Computed values

According to HSE06 ΔSCF, an In atom (bonded to 5 O at 2.07 to 2.29 Å; 4.8 Å into the amorphous InGaZn4O7 from the interface) in a stack of a-HfO2/a-InGaZn4O7 stack (remark: atoms' shifts narrowly missed their lab check; one small model of the interface) has an In 3d binding energy shift relative to the average inside the amorphous InGaZn4O7 of 0.21 eV.

At the r2SCAN ΔSCF level, an In atom (neighbours O at 2.02, 2.12, 2.13, 2.17 and 2.23 Å; nearest metal In at 3.22 Å; 2.8 Å from the defect) at interstitial H (charge +1; as a hydroxyl; nearest metals In at 2.6 Å, In at 2.6 Å, In at 2.7 Å, In at 2.8 Å and In at 2.8 Å) in amorphous In-Zn oxide (In:Zn = 1:1) (remark: not checked against measurements; a learned potential made the glass; includes a lasting rearrangement of the glass; without the cell's charged background, about 0.2 eV higher per unit of positive charge) shows a core-electron binding energy shift ΔCEBE of In 3d from the In mean in the defect-free film of 0.27 eV.

At the HSE06 ΔSCF on r2SCAN geometries level, an In atom (neighbours O at 2.08, 2.13, 2.17 and 2.24 Å; H at 1.89 Å; nearest metal In at 3.17 Å; 1.88 Å from the defect) at an O vacancy holding one H (charge +1; as H on metal; the missing O was bonded to 3 In; nearest metals In at 1.9 Å, In at 2.0 Å, In at 2.9 Å, In at 3.6 Å and In at 3.7 Å) in amorphous-phase In2O3 (remark: not checked against measurements; a learned potential made the glass; without the cell's charged background, about 0.2 eV higher per unit of positive charge) shows a core-electron binding energy shift ΔCEBE of In 3d from the In mean in the defect-free film of 0.58 eV.

According to HSE06 ΔSCF on r2SCAN geometries, an In atom (neighbours O at 2.03, 2.09, 2.11, 2.19 and 2.27 Å; nearest metal Zn at 3.07 Å) in a-InGaZnO4 (cooling rate 3 K/ps) (defect-free, quenched sample 5) (remark: not checked against measurements; a learned potential made the glass) has a core-electron binding energy shift ΔCEBE of In 3d from the In mean in the defect-free film of -0.16 eV.

At the r2SCAN ΔSCF level, an In atom (neighbours O at 2.11, 2.18, 2.18, 2.27 and 2.38 Å; H at 1.76 Å; nearest metal Zn at 2.98 Å; 1.76 Å from the defect) at interstitial H (charge -1; as H on metal; nearest metals In at 1.8 Å, Ga at 2.0 Å, Ga at 2.6 Å, Zn at 2.8 Å and In at 3.4 Å) in a-In–Ga–Zn–O with cation ratio In:Ga:Zn = 5:1:3 (remark: not checked against measurements; a learned potential made the glass; usually not the lowest form at this charge; without the cell's charged background, about 0.2 eV higher per unit of positive charge) shows a core-electron binding energy shift ΔCEBE of In 3d from the In mean in the defect-free film of -0.32 eV.

At the HSE06 ΔSCF on r2SCAN geometries level, an In atom (with a share of the trapped electrons; neighbours O at 2.05, 2.12 and 2.16 Å; nearest metal Ga at 2.69 Å; 1.92 Å from the defect) at an O vacancy (charge 0; the missing O was bonded to 1 In, 1 Ga and 1 Zn; nearest metals Ga at 1.5 Å, In at 1.9 Å, Zn at 2.5 Å, Ga at 3.4 Å and Zn at 3.5 Å) in a-In–Ga–Zn–O with cation ratio In:Ga:Zn = 2:1:1 (remark: not checked against measurements; a learned potential made the glass) shows a core-electron binding energy shift ΔCEBE of In 3d from the In mean in the defect-free film of -0.32 eV.

At the r2SCAN ΔSCF level, an In atom (neighbours O at 2.06, 2.07, 2.14, 2.15, 2.37 and 2.45 Å; nearest metal Ga at 2.97 Å) in a-In–Ga–Zn–O with cation ratio In:Ga:Zn = 2:2:1 (defect-free, quenched sample 6) (remark: not checked against measurements; a learned potential made the glass) shows a core-electron binding energy shift ΔCEBE of In 3d from the In mean in the defect-free film of -0.08 eV.

According to HSE06 ΔSCF on r2SCAN geometries, an In atom (with a share of the trapped electrons; neighbours O at 2.12, 2.16 and 2.32 Å; nearest metal In at 2.82 Å; 2.87 Å from the defect) at interstitial H (charge -1; as a hydroxyl; nearest metals In at 2.4 Å, In at 2.6 Å, In at 2.6 Å, In at 2.9 Å and In at 3.0 Å) in amorphous oxide of In and Zn in the atomic ratio 5:1 (remark: not checked against measurements; a learned potential made the glass; it may ionize in a larger cell; metals trap two of the electrons, and in HSE06 such forms are almost never as stable as charge +1; includes a lasting rearrangement of the glass; without the cell's charged background, about 0.2 eV higher per unit of positive charge) has a core-electron binding energy shift ΔCEBE of In 3d from the In mean in the defect-free film of -0.17 eV.

At the LAK ΔSCF on r2SCAN geometries level, an In atom (with a share of the trapped electrons; neighbours O at 2.13, 2.13 and 2.26 Å; nearest metal Zn at 2.71 Å; 2.75 Å from the defect) at interstitial H (charge -1; as a hydroxyl; nearest metals In at 2.5 Å, In at 2.6 Å, In at 2.8 Å, Zn at 2.8 Å and Ga at 3.0 Å) in a-In–Ga–Zn–O with cation ratio In:Ga:Zn = 1:1:2 (remark: not checked against measurements; a learned potential made the glass; metals trap two of the electrons, and in HSE06 such forms are almost never as stable as charge +1; includes a lasting rearrangement of the glass; without the cell's charged background, about 0.2 eV higher per unit of positive charge) shows a core-electron binding energy shift ΔCEBE of In 3d from the In mean in the defect-free film of -0.48 eV.

At the LAK ΔSCF on r2SCAN geometries level, an In atom (neighbours O at 2.09, 2.11, 2.12, 2.15 and 2.20 Å; nearest metal Zn at 3.01 Å; 2.45 Å from the defect) at an O vacancy (charge +2; the missing O was bonded to 2 In and 1 Ga; nearest metals In at 2.2 Å, In at 2.5 Å, Ga at 3.0 Å, Ga at 3.1 Å and In at 3.3 Å) in a-In–Ga–Zn–O with cation ratio In:Ga:Zn = 3:1:2 (remark: not checked against measurements; a learned potential made the glass; includes a lasting rearrangement of the glass; without the cell's charged background, about 0.2 eV higher per unit of positive charge) shows a core-electron binding energy shift ΔCEBE of In 3d from the In mean in the defect-free film of 0.48 eV.

According to LAK ΔSCF on r2SCAN geometries, the nearest metal to an H on metal at an O vacancy holding two H (charge +2) in amorphous In-Ga-Zn oxide (In:Ga:Zn = 10:1:1) (remark: not checked against measurements; a learned potential made the glass; without the cell's charged background, about 0.2 eV higher per unit of positive charge) has an In 3d XPS binding-energy shift from the element's average in the defect-free film (mean over 4 In-occupied sites) of 0.32 eV, an In 3d binding energy minus its mean value in the defect-free film (minimum over 4 In sites) of 0.21 eV and an In 3d core-level binding energy shift relative to the In average in the defect-free film (maximum over 4 sites where the atom is In) of 0.60 eV.

At the HSE06 ΔSCF on r2SCAN geometries level, an In atom (with a share of the trapped electrons; neighbours O at 2.10, 2.18 and 2.40 Å; H at 2.11 Å; nearest metal In at 2.82 Å; 1.4 Å from the defect) at an O vacancy holding one H (charge -1; as H on metal; the missing O was bonded to 2 In and 1 Ga; nearest metals In at 1.4 Å, In at 1.9 Å, Ga at 2.2 Å, In at 3.4 Å and In at 3.4 Å) in amorphous oxide of In and Ga in the atomic ratio 2:1 (remark: not checked against measurements; a learned potential made the glass; metals trap two of the electrons, and in HSE06 such forms are almost never as stable as charge +1; without the cell's charged background, about 0.2 eV higher per unit of positive charge) shows a core-electron binding energy shift ΔCEBE of In 3d from the In mean in the defect-free film of -0.17 eV.

At the HSE06 ΔSCF on r2SCAN geometries level, an In atom (neighbours O at 2.09, 2.14, 2.14, 2.19 and 2.28 Å; nearest metal In at 3.03 Å; 3.03 Å from the defect) at interstitial H (charge +1; as a hydroxyl; nearest metals In at 2.6 Å, In at 2.7 Å, In at 2.7 Å, In at 3.0 Å and Ga at 3.0 Å) in amorphous oxide of In and Ga in the atomic ratio 1:1 (remark: not checked against measurements; a learned potential made the glass; includes a lasting rearrangement of the glass; without the cell's charged background, about 0.2 eV higher per unit of positive charge) shows a core-electron binding energy shift ΔCEBE of In 3d from the In mean in the defect-free film of 0.74 eV.

At the r2SCAN ΔSCF on HSE06 geometries level, an In atom (bonded to 4 O at 2.11 to 2.36 Å and 1 P at 2.61 Å; 0.1 Å into the amorphous HfO2 from the interface) in a stack of HfO2/InP(001) stack (In-terminated substrate) (remark: atoms' shifts narrowly missed their lab check; one small model of the interface; includes this model's interface dipole) shows an In 3d core-electron binding energy shift (ΔCEBE), with the InP interior average set to zero of -0.07 eV.

At the PBEsol ΔSCF on HSE06 geometries level, an In atom (bonded to 4 P at 2.55 to 2.56 Å; 6.7 Å into the InP from the interface) in a stack of epitaxial In0.5Ga0.5As constrained to the in-plane lattice of its InP(001) substrate (remark: atoms' shifts narrowly missed their lab check; one small model of the interface; the alloy is an ordered stand-in; includes this model's interface dipole) shows an In 3d core-electron binding energy shift (ΔCEBE), with the In0.5Ga0.5As interior average set to zero of 0.13 eV, a ΔE_B(In 3d, initial state) relative to the In0.5Ga0.5As interior mean of 0.05 eV and a final-state contribution to the In 3d core-level shift relative to the mean line inside the In0.5Ga0.5As of 0.08 eV.

At the HSE06 ΔSCF on r2SCAN geometries level, an In atom (neighbours O at 2.11, 2.13, 2.20, 2.33 and 2.34 Å; H at 1.81 Å; nearest metal Ga at 2.97 Å; 1.81 Å from the defect) at an O vacancy holding two H (charge 0; as two H on metals; the missing O was bonded to 3 In and 1 Zn; nearest metals Zn at 2.1 Å, In at 2.2 Å, In at 2.3 Å, In at 2.5 Å and Zn at 3.1 Å) in a-In–Ga–Zn–O with cation ratio In:Ga:Zn = 4:2:3 (remark: not checked against measurements; a learned potential made the glass) shows a core-electron binding energy shift ΔCEBE of In 3d from the In mean in the defect-free film of -0.10 eV.

At the HSE06 ΔSCF on r2SCAN geometries level, an In atom (with a share of the trapped electrons; neighbours O at 2.14, 2.23 and 2.45 Å; H at 1.97 Å; nearest metal In at 3.24 Å; 1.52 Å from the defect) at an O vacancy holding one H (charge -1; as H on metal; the missing O was bonded to 3 In; nearest metals In at 1.5 Å, In at 2.1 Å, In at 2.4 Å, Zn at 2.4 Å and In at 3.6 Å) in amorphous oxide of In and Zn in the atomic ratio 2:1 (remark: not checked against measurements; a learned potential made the glass; it may ionize in a larger cell; metals trap two of the electrons, and in HSE06 such forms are almost never as stable as charge +1; includes a lasting rearrangement of the glass; without the cell's charged background, about 0.2 eV higher per unit of positive charge) shows a core-electron binding energy shift ΔCEBE of In 3d from the In mean in the defect-free film of -0.26 eV.

According to LAK ΔSCF on r2SCAN geometries, an In atom (neighbours O at 2.03, 2.15, 2.16, 2.16, 2.38 and 2.55 Å; nearest metal Zn at 3.00 Å; 2.77 Å from the defect) at interstitial H (charge +1; as a hydroxyl; nearest metals In at 2.6 Å, In at 2.6 Å, In at 2.8 Å, In at 2.9 Å and In at 3.1 Å) in amorphous In-Ga-Zn oxide (In:Ga:Zn = 3:1:1) (remark: not checked against measurements; a learned potential made the glass; without the cell's charged background, about 0.2 eV higher per unit of positive charge) has a core-electron binding energy shift ΔCEBE of In 3d from the In mean in the defect-free film of 0.06 eV.

According to LAK ΔSCF on r2SCAN geometries, an In atom (with a share of the trapped electrons; neighbours O at 2.17, 2.24, 2.39 and 2.42 Å; nearest metal In at 3.04 Å; 3.83 Å from the defect) at interstitial H (charge -1; as a hydroxyl; nearest metals Ga at 2.4 Å, In at 2.6 Å, In at 2.7 Å, In at 2.8 Å and In at 3.2 Å) in a-In–Ga–Zn–O with cation ratio In:Ga:Zn = 4:1:1 (remark: not checked against measurements; a learned potential made the glass; metals trap two of the electrons, and in HSE06 such forms are almost never as stable as charge +1; includes a lasting rearrangement of the glass; without the cell's charged background, about 0.2 eV higher per unit of positive charge) has a core-electron binding energy shift ΔCEBE of In 3d from the In mean in the defect-free film of -0.22 eV.

According to HSE06 ΔSCF, an In atom (bonded to 5 O at 2.05 to 2.32 Å; 6.9 Å into the amorphous InGaZnO4 from the interface) in a stack of a-Al2O3/a-InGaZnO4 stack (remark: atoms' shifts narrowly missed their lab check; one small model of the interface) has an In 3d binding energy shift relative to the average inside the amorphous InGaZnO4 of -0.03 eV.

According to LAK ΔSCF on r2SCAN geometries, an In atom (neighbours O at 2.10, 2.12, 2.14, 2.15 and 2.20 Å; nearest metal Zn at 3.04 Å) in amorphous In-Ga-Zn oxide (In:Ga:Zn = 2:1:3) (defect-free, quenched sample 2) (remark: not checked against measurements; a learned potential made the glass) has a core-electron binding energy shift ΔCEBE of In 3d from the In mean in the defect-free film of 0.31 eV.

At the HSE06 ΔSCF on r2SCAN geometries level, an In atom (with a share of the trapped electrons; neighbours O at 2.08, 2.09 and 2.14 Å; nearest metal Zn at 2.77 Å; 1.24 Å from the defect) at an O vacancy (charge 0; the missing O was bonded to 3 In and 1 Zn; nearest metals In at 1.2 Å, Zn at 2.1 Å, In at 2.3 Å, In at 3.1 Å and In at 3.2 Å) in amorphous oxide of In and Zn in the atomic ratio 1:2 (remark: not checked against measurements; a learned potential made the glass; the structure isn't a minimum in HSE06) shows a core-electron binding energy shift ΔCEBE of In 3d from the In mean in the defect-free film of -0.58 eV.

At the PBEsol ΔSCF on HSE06 geometries level, an In atom (bonded to 6 O at 2.12 to 2.24 Å; 5.9 Å into the bixbyite In2O3 from the interface) in a stack of a-Al2O3 on bixbyite-type In2O3(001) (remark: atoms' shifts narrowly missed their lab check; one small model of the interface) shows a core-level In 3d binding-energy shift (relative to the mean line inside the bixbyite In2O3) of 0.04 eV, an initial-state part of the In 3d shift (relative to the mean line inside the bixbyite In2O3) of 0.04 eV and a final-state (screening) part of the In 3d shift (relative to the mean line inside the bixbyite In2O3) of 0.00 eV.

According to r2SCAN ΔSCF, interstitial As in CuAu-I ordered InGaAs2 (P-4m2) (In and Ga in alternate (001) planes (the real alloy is mostly random), charge +1, atom: In with 4 As at 2.63 to 2.69 Å, 4.1 Å from the defect) (remark: such values missed their lab check, which had only other elements; one k-point can split like atoms by about 0.3 eV) has a ΔE_B(In 3d) relative to the perfect crystal of 0.32 eV, an initial-state term of ΔE_B(In 3d) (defective minus perfect crystal) of 0.35 eV and a core-hole screening component of the indium 3d XPS chemical shift vs. the defect-free crystal of -0.03 eV.